Ga4PdIr2Ba (space group R-3m, no. 166), neutral gallium vacancy (10-fold site), 32-atom cell, chemical potentials of the pure elements; HSE06 (remark: doubtful: it includes the strain energy of another functional's geometry); defect formation enthalpy ΔHf: 1.52 eV
Pb2MgSSe2 (space group P3m1, no. 156), neutral magnesium vacancy, 24-atom cell, chemical potentials of the pure elements; r2SCAN; defect formation enthalpy ΔHf: 3.78 eV
AuCsTe2Se(001) surface (space group C2/c, no. 15), film 11.4 angstroms in thickness; LDA (remark: doubtful: it includes the strain energy of another functional's geometry); surface formation energy: 0.19 J/m^2
Fe4YSi2(100) surface (space group P42/mnm, no. 136), film 10.5 angstroms in thickness; PBEsol; WF: 4.65 eV
mu-Co7Ta6; N12; near-Fermi-level density of states (DOS, window half-width ≈ 0.4 eV): 1.196 states/eV per atom
Pd3Sb2 (space group Ibam, no. 72), neutral native palladium interstitial, 30-atom supercell, Pd-rich conditions; PBEsol; defect formation enthalpy ΔHf: 0.54 eV
Zn7NaO8 (space group P-4m2, no. 115), pair in the far arrangement; vdW-DF3-opt2; theoretical width of the largest electronic gap close to EF: 1.113 eV; theoretical ε(lowest unoccupied) − ε(highest occupied): 0.000 eV
GaFeRuHf (space group F-43m, no. 216); PBEsol; near-Fermi-level density of states (DOS, window half-width ≈ 0.2 eV): 0.992 states/eV per atom; mean Fermi speed: 2.266 10⁵ m/s; spin polarisation near the Fermi level: -71.94 %; polycrystalline shear modulus in the Voigt-Reuss-Hill approximation: 85.32 GPa; Hill-averaged Young's modulus: 224.3 GPa; stiffness matrix element C11: 296.3 GPa